DFT results

According to HSE06, a Na$_{\mathrm{Hf}}$ center in baddeleyite-type hafnium(IV) oxide (total magnetization (μB): 1 for q = 0, 0 for q = -1, metastable minimum for q = 0) (remark: such values missed their lab check) has an energy of the effective phonon mode at charge 0, 1D configuration coordinate for the 0/-1 transition of 29 meV, a lattice relaxation energy in charge state -1, starting from the relaxed structure of charge state 0 of 1.46 eV, a dimensionless Huang–Rhys coupling constant S for the defect relaxing in charge state -1 from its charge 0 geometry of 40, an energy of the effective phonon mode at charge -1, 1D configuration coordinate for the 0/-1 transition of 32 meV and a luminescence band width at 0 K for capture of an electron by the defect with charge 0 of 0.56 eV.